- Br_Ti defect 2.2 Å below the Ti(0001) surface: RPBE on rescaled rev-vdW-DF2 geometries (remark: the same calculation in rev-vdW-DF2 missed its lab check on pure metals; magnetic, but relaxed without spin) substitution energy (Br taken from gaseous HBr minus ½ H2, Ti returned to solid Ti) 1.80 eV, segregation energy (from the like site 4.5 Å deep, negative if this site is favored) 0.35 eV
- amorphous indium gallium zinc oxide with an atomic ratio of In:Ga:Zn = 3:1:2, In atom (bonded to 6 O at 2.05 to 2.30 Å), quenched sample no. 2, free of defects: HSE06 on r2SCAN geometries (remark: such values missed their lab check, which had only other elements; a learned potential made the glass) quadrupole coupling C_Q of ¹¹⁵In -249 MHz
- a-HfO₂ with a surface OH coverage of 6.7 per nm², full inhibitor layer of chlorotrimethylsilane (bound by SiMe3Cl + H* → SiC3H9* + HCl), 2.5 molecules per nm² in a 1.19 nm² surface cell: r2SCAN+rVV10 (remark: one patch of a glass that a learned potential made) diameter of the widest opening once the most weakly held molecule is removed 5.1 Å, fraction of the surface covered by the molecules' van der Waals spheres 0.76, diameter of the widest opening 3.6 Å, mean height of the molecules' top atoms above the surface 3.5 Å
- the gas-phase ligand exchange In(CH3)3 + SiH2Cl2 → In(CH3)2Cl + SiH2ClCH3: transition-state theory with Eckart tunneling on ωB97M-V//ωB97X-D3(BJ) (remark: not checked against measurements) log10 of the rate constant in cm³ molecule⁻¹ s⁻¹ (100 °C, high-pressure limit) -26.2, log10 of the rate constant in cm³ molecule⁻¹ s⁻¹ (200 °C, high-pressure limit) -23.9, log10 of the rate constant in cm³ molecule⁻¹ s⁻¹ (300 °C, high-pressure limit) -22.4, log10 of the rate constant in cm³ molecule⁻¹ s⁻¹ (400 °C, high-pressure limit) -21.3
- amorphous indium gallium zinc oxide with an atomic ratio of In:Ga:Zn = 2:1:1, O atom (bonded to 2 In, 1 Ga and 1 Zn; 3.28 Å from the defect) at interstitial H (charge -1; as a hydroxyl; nearest metals Zn at 2.5 Å, Zn at 2.6 Å, In at 2.6 Å, In at 2.8 Å and Ga at 2.8 Å): DFT (r2SCAN) (remark: not checked against measurements; a learned potential made the glass; metals trap two of the electrons, and in HSE06 such forms are almost never as stable as charge +1; includes a lasting rearrangement of the glass; without the cell's charged background, about 0.2 eV higher per unit of positive charge; with the core hole its sign may differ) initial-state O 1s binding-energy shift (relative to its element's mean in the defect-free film) 0.41 eV, initial-state O 1s binding-energy shift (relative to the same atom without the defect) 0.36 eV
- bixbyite indium(III) oxide, Be-for-In substitution (Be_In), In site, CN = 6 (O), d_avg = 2.19 Å, M = 2 μB (q = +1), 1 μB (q = 0): DFT (r2SCAN) (remark: the same atoms are lower as another defect; from an extrapolated curve; such barriers missed their lab check, and real ones can be far lower) Marcus capture barrier (electron capture at charge +1) 0.27 eV
- C vacancy near the interface of SiO2 on 4H-SiC(11-20), 6.8 Å inside the 4H-SiC as measured from interface 2, site with 4 bonds to Si: hybrid DFT (HSE06) (remark: one site in one model) net spin moment (charge state +2) 0.00 μB, shortest distance across the vacancy, Si-Si (charge state +2) 3.25 Å
- a-InGaZnO₄ (low density, 4.75 g/cc), O atom (bonded to 1 In, 1 Ga and 2 Zn; 3.36 Å from the defect) at an O vacancy holding two H (charge +2; as one H on metal and a hydroxyl; the missing O was bonded to 1 Ga and 2 Zn; nearest metals Ga at 1.8 Å, Zn at 2.5 Å, Zn at 2.8 Å, In at 3.1 Å and Ga at 3.7 Å): LAK on r2SCAN geometries (remark: such values missed their lab check; a learned potential made the glass) quadrupole coupling C_Q of ¹⁷O 2.82 MHz